Calculated properties

When an In atom (bonded to 6 O; 3.74 Å from the defect) at an O vacancy holding one H (charge -1; as H on metal; the missing O was bonded to 1 In, 1 Ga and 1 Zn; nearest metals In at 1.5 Å, Ga at 1.7 Å, Zn at 1.9 Å, Zn at 3.4 Å and Zn at 3.4 Å) in a-InGaZnO$_4$ (low density, 5.24 g/cc) is calculated with r2SCAN meta-GGA (remark: not checked against measurements; a learned potential made the glass; metals trap two of the electrons, and in HSE06 such forms are almost never as stable as charge +1; without the cell's charged background, about 0.2 eV higher per unit of positive charge; with the core hole its sign may differ), the initial-state In 1s core-level binding energy shift relative to the In average in the defect-free film is -0.20 eV and the change in the atom's initial-state In 1s binding energy on introducing the defect is -0.24 eV.